Simulation summary

| formula | space group | case | functional | remark | result |
|---|---|---|---|---|---|
| Pb3SnSe4 | No. 166 | ε_biax = -3% in the (0001) plane | GFN1-xTB (tight binding) | without LO-TO splitting | highest optical phonon frequency at Γ 208 1/cm |
| Cd2Fe3Si | No. 166 | ε_biax = +2.4% in the (0001) plane | HSE06 | - | cell volume per atom 16.0 Å3/atom |